First-principles data

tetragonal niobium arsenide (I41md, tetragonal), +2% biaxial strain in the (110) plane by DFT-PBEsol -> strain energy per atom 15.84 meV atom⁻¹, mean in-plane normal stress in the tension-positive convention 7.343 GPa
orthorhombic Ge4Si (Imma, orthorhombic), -2% biaxial strain in the (010) plane by GFN1-xTB (tight binding) -> strain energy per atom 7.892 meV atom⁻¹, mean in-plane normal stress in the tension-positive convention -2.515 GPa
trigonal SnGe3 (P3m1, trigonal), +1.5% shear strain between [1-100] and [11-20] by PET-MAD-S 1.6 (machine-learned potential) -> strain energy per atom 0.475 meV atom⁻¹, shear stress component 0.414 GPa
monoclinic magnesium metasilicate (C2/m, monoclinic), +2% biaxial strain in the (001) plane by MACE-MPA-0 (machine-learned potential) -> strain energy per atom 4.637 meV atom⁻¹, mean in-plane normal stress in the tension-positive convention 3.495 GPa
monoclinic AuCu3Sn4 (C2/m, monoclinic), -0.8% biaxial strain in the (001) plane by CHGNet 0.3.0 (machine-learned potential) -> strain energy per atom 0.423 meV atom⁻¹, mean in-plane normal stress in the tension-positive convention -0.392 GPa
monoclinic InGa4Al3N8 (Cm, monoclinic), +3% uniaxial strain along [001], other dimensions held by SevenNet-0 (machine-learned potential) -> strain energy per atom 9.954 meV atom⁻¹, applied uniaxial stress (σ > 0 for tension) 8.871 GPa
WMoO6 (Imma), +3.6% uniaxial strain along [001], other dimensions held by DFT (LDA) -> strain energy per atom 8.586 meV atom⁻¹, applied uniaxial stress (σ > 0 for tension) 5.558 GPa
tetragonal PbSn4S5 (I4/mmm, tetragonal), +2% uniaxial strain along [110], other dimensions held by MACE-MPA-0 (machine-learned potential) -> strain energy per atom 3.471 meV atom⁻¹, applied uniaxial stress (σ > 0 for tension) 2.114 GPa
tetragonal Tl-2201 (I4/mmm, tetragonal), +1.5% uniaxial strain along [110] by PET-MAD-S 1.6 (machine-learned potential) -> strain energy per atom 1.249 meV atom⁻¹, applied uniaxial stress (σ > 0 for tension) 1.636 GPa
Al3PAs2 (I-4m2), +2.4% uniaxial strain along [001] by DFT-PBE -> strain energy per atom 3.132 meV atom⁻¹, applied uniaxial stress (σ > 0 for tension) 1.921 GPa
tetragonal Pb3Cd3S2Se4 (P4mm, tetragonal), +0.8% biaxial strain in the (110) plane by DFT-r2SCAN -> strain energy per atom 1.044 meV atom⁻¹, mean in-plane normal stress in the tension-positive convention 0.946 GPa
Si3Ge3N8 (Pm), +1.5% biaxial strain in the (010) plane by DFT-PBEsol (remark: doubtful) -> strain energy per atom 6.919 meV atom⁻¹
orthorhombic CdHgPBr (Pmm2, orthorhombic), +1.5% uniaxial strain along [010], other dimensions held by MACE-MPA-0 (machine-learned potential) -> strain energy per atom 1.745 meV atom⁻¹, applied uniaxial stress (σ > 0 for tension) 1.208 GPa
orthorhombic Ta2AsP (Imm2, orthorhombic), -1% biaxial strain in the (001) plane by MACE-MPA-0 (machine-learned potential) -> strain energy per atom 4.056 meV atom⁻¹, mean in-plane normal stress in the tension-positive convention -3.989 GPa
monoclinic TaNbO5 (Pm, monoclinic), -1.5% uniaxial strain along [100] by MACE-MPA-0 (machine-learned potential) (remark: doubtful) -> strain energy per atom 1.801 meV atom⁻¹, applied uniaxial stress (σ > 0 for tension) -2.667 GPa
orthorhombic InAl2P3 (Pmm2, orthorhombic), +3% uniaxial strain along [010], other dimensions held by GFN1-xTB (tight binding) -> strain energy per atom 7.244 meV atom⁻¹, applied uniaxial stress (σ > 0 for tension) 3.310 GPa